Mn3Si (Fm-3m), -3.6% uniaxial strain along [001], other dimensions held by rVV10 (remark: doubtful) → net spin moment 0.26 μB/atom